First-principles data

DFT (r2SCAN) predicts that tin diffusing by the vacancy mechanism in Nb2N [P-31m, trigonal] (at a Nb lattice site with a paired Nb vacancy, rich limits bounded by the pure elements or by spontaneously forming vacancies, no competing compounds included) (remark: this method missed its lab check; diffusion in real samples may be far faster) has a diffusion activation energy at the equilibrium vacancy concentration under Nb-rich conditions of 5.79 eV and a diffusion activation energy at the equilibrium vacancy concentration under N-rich conditions of 4.22 eV. PBEsol on r²SCAN geometries gives tin diffusing by the vacancy mechanism in NbSi2 [P6_222, hexagonal] (at a Si lattice site with a paired Si vacancy, rich limits bounded by the pure elements or by spontaneously forming vacancies, no competing compounds included) (remark: the same calculation in r2SCAN missed its lab check; diffusion in real samples may be far faster) a diffusion activation energy at the equilibrium vacancy concentration under Nb-rich conditions of 2.37 eV and a diffusion activation energy at the equilibrium vacancy concentration under Si-rich conditions of 3.36 eV. optB86b-vdW on r²SCAN geometries gives molybdenum diffusing by the vacancy mechanism in RuSi [Pm-3m, cubic] (at a Si lattice site with a paired Si vacancy, rich limits bounded by the pure elements or by spontaneously forming vacancies, no competing compounds included) (remark: the same calculation in r2SCAN missed its lab check; an upper bound; diffusion in real samples may be far faster) a diffusion activation energy at the equilibrium vacancy concentration under Ru-rich conditions of 2.66 eV and a diffusion activation energy at the equilibrium vacancy concentration under Si-rich conditions of 3.26 eV. RPBE on r²SCAN geometries gives niobium diffusing by the vacancy mechanism in HfB2 [P6/mmm, hexagonal] (at a Hf lattice site with a paired Hf vacancy, rich limits bounded by the pure elements or by spontaneously forming vacancies, no competing compounds included) (remark: the same calculation in r2SCAN missed its lab check; may not be converged with the cell's size; diffusion in real samples may be far faster) a diffusion activation energy at the equilibrium vacancy concentration under Hf-rich conditions of 10.82 eV and a diffusion activation energy at the equilibrium vacancy concentration under B-rich conditions of 7.88 eV.